PBEsol + defect scattering theory run on NiAl (#221), Hf-on-Al substitution (remark: not checked against measurements) finished: residual resistivity increase per at.% of defects, dilute limit = 6.57 μΩ cm per at.%
r2SCAN + defect scattering theory run on NiSi (Pnma), Mg on Ni's site (remark: not checked against measurements) finished: Δρ_0,avg/c in the dilute limit = 14.7 μΩ cm per at.%, a-axis residual resistivity per atomic percent in the dilute limit = 11.0 μΩ cm per at.%, Δρ_0,b/c in the dilute limit = 14.9 μΩ cm per at.%, Δρ_0,c per at.% in the dilute limit = 18.2 μΩ cm per at.%
PBEsol + defect scattering theory run on TiSi2 (#63), W-on-Ti substitution (remark: not checked against measurements) finished: Δρ_0,avg/c in the dilute limit = 21.7 μΩ cm per at.%
RPBE + defect scattering theory run on MoSi2 (#139), Ga-on-Si substitution (remark: not checked against measurements; only the initial slope, as a whole at.% may add far less; may not be converged with the cell's size) finished: Δρ_0,avg/c in the dilute limit = 11.0 μΩ cm per at.%
RPBE + defect scattering theory run on Al3Zr (#221), interstitial Al (remark: not checked against measurements; another form may be the real one) finished: residual resistivity increase per at.% of defects, dilute limit = 12.8 μΩ cm per at.%
r2SCAN + defect scattering theory run on CoSi2 (#225), interstitial S (remark: not checked against measurements) finished: residual resistivity increase per at.% of defects, dilute limit = 7.35 μΩ cm per at.%
r2SCAN + defect scattering theory run on Rh (Fm-3m), Co on Rh's site (remark: the functionals differ widely) finished: residual resistivity increase per at.% of defects, dilute limit = 1.73 μΩ cm per at.%
r2SCAN + defect scattering theory run on Cu (#225), substitutional Ar finished: residual resistivity increase per at.% of defects, dilute limit = 6.83 μΩ cm per at.%
r2SCAN + defect scattering theory run on Mo (#229), substitutional Be finished: residual resistivity increase per at.% of defects, dilute limit = 5.45 μΩ cm per at.%
PBEsol + defect scattering theory run on Al3Sc (#221), Cl-on-Al substitution (remark: not checked against measurements) finished: residual resistivity increase per at.% of defects, dilute limit = 23.7 μΩ cm per at.%
RPBE + defect scattering theory run on OsAl (Pm-3m), Cl on Al's site (remark: not checked against measurements; spin-orbit coupling would change it) finished: residual resistivity increase per at.% of defects, dilute limit = 2.60 μΩ cm per at.%
PBEsol + defect scattering theory run on NbSi2 (#180), off-center substitutional B at the Nb site (remark: not checked against measurements) finished: Δρ_0,avg/c in the dilute limit = 61.7 μΩ cm per at.%